Computed values

Within r2SCAN+rVV10, LiPb2BiSe4 (space group P2/m, #10) is found to have a Vzz at the Li nucleus of 0.009 ×10²¹ V/m², an asymmetry parameter of the electric field gradient at Li of 0.06, a magnitude of CQ(Li) of 0.0086 MHz, a highest Li NQR frequency of 0.0043 MHz, a Vzz at the Bi nucleus of -16.1 ×10²¹ V/m² and an asymmetry parameter of the electric field gradient at Bi of 0.05. Within r2SCAN+U+rVV10, UVCl6 (space group C2/m, #12) is found to have a formation energy relative to the convex hull of 49 meV/atom, a D_calc of 4.01 g/cm³ and a heat of formation with spin-orbit effects included of -1.884 eV/atom. Within DFT (r2SCAN), LaMg8Ni4 (space group I4/mmm) is found to have an energy width ΔE of the hyperbolic window of 0.00 eV and a mean imaginary dielectric constant ε₂ due to interband transitions at wavelengths of 800 to 2500 nm of 47. Within DFT (r2SCAN), La5PdGa2 (space group Pbam, #55) is found to have a lanthanum 5d occupation number per atom of 2.1, a centroid of the occupied La 5d PDOS (EF = 0) of -1.40 eV, a lanthanum 4f occupation number per atom of 0.1, a centroid of the occupied La 4f PDOS (EF = 0) of -1.15 eV, a palladium 4d occupation number per atom of 9.1 and a centroid of the occupied Pd 4d PDOS (EF = 0) of -3.78 eV. Within DFT (r2SCAN), Tl2Y4Cu4S9 (space group C2/m, #12) is found to have a Vzz at the Tl nucleus of -6.30 ×10²¹ V/m² and an asymmetry parameter of the electric field gradient at Tl of 0.26. CsCl5 (space group C2/m, #12) was studied in r2SCAN+rVV10, where its formation energy relative to the convex hull equals 0.0 meV/atom, its cohesive energy (E_coh) equals 2.19 eV/atom and its D_calc equals 2.86 g/cm³. Mn5Si (space group Cmmm, #65) was studied in DFT (r2SCAN), where its resistivity × MFP, worst axis equals 23.5 ×10⁻¹⁶ Ω m² and its degree of transport spin polarisation equals -6 %. Within r2SCAN+U, Sr2LaMoO6 (space group C2/m, #12) is found to have an enthalpy of formation of -2.97 eV/atom. Sr4Zr4O11 (space group P1, #1) was studied in DFT (r2SCAN), where its elastic constant C44 equals 84.6 GPa, its elastic constant C55 equals 80.6 GPa, its elastic constant C66 equals 77.8 GPa, its elastic constant C14 equals 2.2 GPa, its elastic constant C15 equals 0.7 GPa and its elastic constant C16 equals 18.7 GPa. Within r2SCAN shifted to the HSE06 gap + spin-orbit coupling, Ba3Bi2 (space group R-3c, #167) is found to have a calculated absorption onset energy minus bandgap of 0.14 eV, an E_onset (direct absorption, α = 10/μm) of 1.52 eV, an α_direct at λ = 589 nm of 30 per μm and an ideal solar cell efficiency η (thickness L = 0.5 μm, direct absorption) of 23.2 %. Within DFT (r2SCAN), YPd8Zn2 (space group C2/m, #12) is found to have a Vzz at the Y nucleus of -0.88 ×10²¹ V/m², an asymmetry parameter of the electric field gradient at Y of 0.77, a Vzz at the Zn nucleus of -1.91 ×10²¹ V/m², an asymmetry parameter of the electric field gradient at Zn of 0.02, a magnitude of CQ(Zn) of 5.64 MHz and a highest Zn NQR frequency of 1.69 MHz. Ca11(CN2)2N6 (space group P42/mnm, #136) was studied in DFT (r2SCAN), where its bulk/shear modulus ratio equals 2.39, its longitudinal wave velocity equals 6.63 km s⁻¹, its transverse speed of sound equals 3.44 km s⁻¹, its average sound velocity equals 3.85 km s⁻¹, its Debye characteristic temperature equals 452 K and its minimum lattice thermal conductivity κ_min equals 1.2 W/m·K.